DFT results

DFT (PBEsol) run on Sr₄Li₄As₃P (Pm, #6) finished: average distance between As and its 9 nearest neighbours = 2.988 Å, average distance between P and its 9 nearest neighbours = 2.959 Å